Ir(111) surface with a 1/4 ML (2×2) oxygen overlayer in fcc hollow sites, surface Ir atom (bonded to 9 Ir, and to O of the adsorbate; 1.2 Å below the adsorbate-free surface's top heavy atom) beside intact adsorbed acetylacetone (enol), coverage 0.98 per nm² by r2SCAN+rVV10 (remark: a bond of the surface opens) => smallest bonded Ir–Ir distance 2.68 Å, d_max(Ir–Ir) 2.75 Å, Ir–O bond length to the adsorbate 2.13 Å